Simulation summary

C11H16Cl2N2OPdS in P-1 by r2SCAN+rVV10 -> average electron effective mass 18.00 mₑ
C8H8HgN4S2 in Fdd2 by r2SCAN+rVV10 -> average electron effective mass 2.30 mₑ
Engel's salt (KMgH9C2O10) by r²SCAN -> average electron effective mass 0.60 mₑ
Hf(Se2O5)(SeO4) in Cc by r²SCAN -> average electron effective mass 5.10 mₑ
HoYN2 in R-3m, rhombohedral by r²SCAN -> average electron effective mass 0.21 mₑ
SrCa2Sc6O12 in P-3 by r²SCAN -> average electron effective mass 1.00 mₑ
GaNpBr4 in Imma by r2SCAN+rVV10 -> average electron effective mass 23.00 mₑ
GaI in I4/mmm, tetragonal by r2SCAN+rVV10 -> average electron effective mass 0.31 mₑ
TlTiF4 in C2/c, monoclinic by r2SCAN+U -> average electron effective mass 7.90 mₑ
CsLaSiSe4 in P21, monoclinic by r2SCAN+rVV10 -> average electron effective mass 1.40 mₑ
BP2H5 in P1, triclinic by r2SCAN+rVV10 -> average electron effective mass 0.99 mₑ
C12H16N6O20Zn in P-1, triclinic by r2SCAN+rVV10 -> average electron effective mass 7.30 mₑ
CsAuI4O12 in P-1, triclinic by r²SCAN -> average electron effective mass 7.90 mₑ
C15H21NO3 in P21, monoclinic by r2SCAN+rVV10 -> average electron effective mass 3.00 mₑ
MgCdS2 in Cm, monoclinic by r²SCAN -> average electron effective mass 0.25 mₑ
C13H17Cl2NO in P21, monoclinic by r2SCAN+rVV10 -> average electron effective mass 12.00 mₑ